Calculated properties

formula & space group & case & functional & remark & average initial-state Sc 2p core-level shift (CLS, binding-energy scale) from pristine bulk for 2 atoms in the shell 2.2 Å from the defect center, lower in value of the shell's 2 environments [eV] & initial-state ΔE$_{B}$(Sc 2p) w.r.t. perfect crystal (avg. of 2 atoms at r = 2.2 Å from defect center, higher-valued of 2 site types at this r) [eV] \\
\hline
cubic scandium oxide & Ia-3 & complex formed by an O vacancy defect and H at an interstitial site, q = +1 & r2SCAN & such values missed their lab check, which had only other elements; the H fills the vacancy & 0.29 & 0.34 \\